[r2SCAN+rVV10] free-standing Hf0.5Zr0.5O2 slab (parent phase: polar orthorhombic Pca21, orientation: (010), cation layers: 6), polar axis c, Hf and Zr in alternate planes, 1×2 cell, bare (remark: not checked against measurements; it may have no barrier to the lower form; only metastable): polar displacement in the middle of the film as a fraction of the bulk value, along the bulk displacement direction = 51 %, abs. IP polar displacement, cations vs. anions, film center = 0.148 Å, magnitude of the relative cation–anion displacement along the surface normal in the middle of the slab = 0.003 Å